DFT results

We ran r2SCAN+rVV10 on a single Ir adatom on 1.5% biaxially tensile-strained Ru(0001) and found that its nearest Ru neighbor distance at the minimum-energy binding site is 2.40 Å, its vertical adatom height in the most favourable adsorption site, referenced to the clean surface's outermost atom is 1.69 Å, its Bader charge at the lowest-energy site is -0.36 e, its unsigned Hirshfeld spin moment of the adatom in its ground-state adsorption site is 0.00 μ_B and its hcp-hollow energy minus fcc-hollow energy is -0.336 eV.